At the r²SCAN+rVV10 level, CaTe3 (#229) shows a calculated energy gap of 0.00 eV. At the r²SCAN+rVV10 level, InS2Ti (#166) shows an atomic volume of 20.9 Å³ per atom. At the PBEsol, harmonic level, rock-salt ScSe (at: L) shows a lowest Γ-point optical phonon frequency (PBEsol, negative if imaginary) of 246 cm⁻¹, a PBEsol wavenumber of the highest mode at q = 0 with no LO-TO correction of 246 cm⁻¹, a lowest phonon frequency at cell-doubling q-points (PBEsol, negative if imaginary) of 54 cm⁻¹, a GGA-PBEsol frequency of the leading phonon instability (negative, 0 if absent) of 0 cm⁻¹, an upper edge of the PBEsol phonon spectrum of 251 cm⁻¹ and a PBEsol mean phonon frequency ⟨ω⟩ of 159 cm⁻¹. According to r²SCAN+rVV10, Al2SnI2 (I-4m2) has a ΔHf of -0.26 eV atom⁻¹.